[AM05] Rb2NiF6 (space group Fm-3m): average electron effective mass = 3.80 mₑ
[LDA] tetragonal LuNbO₄ (lutetium orthoniobate) (space group P-4m2) (remark: doubtful): average electron effective mass = 0.55 mₑ
[PBE] cubic As₄Si₃ (space group P-43m), fixed Ge₃As₄ cell: average electron effective mass = 0.34 mₑ
[r2SCAN] orthorhombic Al₅As₄InP₂ (space group Pmm2), -1.2% (010) biaxial strain: average electron effective mass = 0.30 mₑ